DFT results

According to r²SCAN, a silicon-on-arsenic substitution in MgNi₂AsO₆ in R3 (1 in every 4 substituted) has an average DOS within approximately ±0.4 eV of the Fermi level of 0.180 states/eV per atom, an electron spin polarization in an energy window around EF of 99.65 %, a cell spin magnetic moment of 11 μB and a largest single-site spin moment (m_max) of 1.500 μB.
According to MACE-MPA-0 (machine-learned potential), indium tantalum niobium oxide (In₂TaNbO₈) in P2 has an E_f of -2.4 eV/atom.
According to HSE06, a neutral native nitrogen interstitial in hafnium zirconium titanium nitride (Hf₃Zr₃Ti₂N₈) in Cm (supercell of 48 atoms) has an average DOS within approximately ±0.4 eV of the Fermi level of 0.265 states/eV per atom.
At the r2SCAN-L level, a sodium-on-zirconium substitution (site 1 of 2) in ordered Hf₀.₅Zr₀.₃₇₅Ti₀.₁₂₅ in Pmn2₁ (1 in every 12 substituted) (remark: doubtful: it includes the strain energy of another functional's geometry) shows a substitution energy E_sub of 1.9 eV.
At the MGGAC level, a (101) surface slab of Y₅RuAg₄ intermetallic (approximately 10 Å thick, indexed in the ordered unit cell, with Au on the outermost Ag sites) shows an electron work function of 3.6 eV.
According to PBEsol, magnesium manganese phosphide (MgMnP) in P4/nmm has a magnetic moment per atom of 0.5 μB per atom.
According to PBEsol+DMFT, monoclinic FeAsO4 in P21/c (remark: not the ground state) has a largest long-lived d-shell local moment in the paramagnetic state of 4.704 μB and a largest equal-time local magnetic moment of any d shell of 4.732 μB.
According to vdW-DF2, the (100) surface plane of ordered CdS₀.₂Se₀.₈ in I4̄ (thickness t = 19.1 Å) has an E_vac − E_VBM of 5.7 eV.
According to rVV10, a two-dimensional crystal of Nb₂Mo₃S₇Se₃ in Cm (2-layer) has an average DOS within approximately ±0.2 eV of the Fermi level of 0.305 states/eV per atom.
According to r²SCAN, a substitutional platinum atom (12-fold site) in A15 wolfram (1 in every 32 substituted) has an average DOS within approximately ±0.4 eV of the Fermi level of 0.456 states/eV per atom.
According to TPSS, MoGe₁₁N₁₆ in P2/m (remark: doubtful: the moment doesn't fit the electron count, so bands are partly filled on this k-mesh) has a largest single-site spin moment (m_max) of 0.724 μB.
According to PBEsol, a nickel-on-iron substitution in uranium iron boride (UFe₂B₆) in Immm (Ni doping level: 25%) has an average DOS within approximately ±0.4 eV of the Fermi level of 0.743 states/eV per atom, an electron spin polarization in an energy window around EF of 14.83 %, a cell spin magnetic moment of 1.515 μB and a largest single-site spin moment (m_max) of 0.649 μB.
According to PBEsol, GaAl₃B₄CN₇ in P1 (intermediate pair configuration) (remark: doubtful: the cells may differ in a second way, such as a distortion that only some of them made, so their differences needn't come from the stated change) has a pair interaction energy (negative = attractive) of -3.655 eV.
At the r²SCAN level, the (100) surface plane of aluminum titanium tantalum oxide (AlTiTaO₆) in P4₂nm (thickness t = 4.6 Å) shows an E_vac − E_VBM of 8.3 eV.
At the HSE12 level, the (001) surface plane of alpha-TeVO₄ (thickness t = 6.0 Å) shows an EA of 3.2 eV.
According to PET-MAD-S 1.6+D3(BJ) (machine-learned potential), AuGaS2 in Cc has a V/N of 21 Å^3/atom.
At the HSE06 level, the (001) surface plane of HfGaAl intermetallic in P4/nmm (thickness t = 20.9 Å) shows a calculated E_gap of 0.0 eV.
According to PBEsol+SOC, Fe₂Co intermetallic in P3̄m1 has a magnetic moment per atom of 2.3 μB per atom.
At the r2SCAN+rVV10 level, a nickel-on-copper substitution in α-copper indium selenide (Ni doping level: 10%) (remark: doubtful: the moment doesn't fit the electron count, so bands are partly filled on this k-mesh) shows a cell spin magnetic moment of 1.25 μB and a largest single-site spin moment (m_max) of 0.916 μB.
According to r²SCAN, rubidium niobium sulfide (RbNbS₃) in Cmc2₁ (remark: doubtful: it includes the strain energy of another functional's geometry) has an E_f of -1.3 eV/atom.
At the rVV10 level, ZrMoS₂Te₂ in Cm shows a calculated E_gap of 0.0 eV.
According to r²SCAN, Mn substituting for V in V2AlF9 in P-3m1 (1 in 6) has a lattice parameter a of 5.347 Å, a lattice parameter c of 6.557 Å, an average distance from the impurity site to the 6 nearest atoms of 2.029 Å and a relative change in volume per atom of 0.426 %.
At the r²SCAN level, the (100) surface plane of nickel zirconium germanide (Ni₂ZrGe₂) in P4/nmm (thickness t = 7.6 Å) shows an average DOS within approximately ±0.2 eV of the Fermi level of 0.656 states/eV per atom.
According to r²SCAN, a (101̄1) surface slab of VSn intermetallic (approx. thickness 8 Å, Pb instead of the outermost Sn) (remark: doubtful) has an electron work function of 4.5 eV.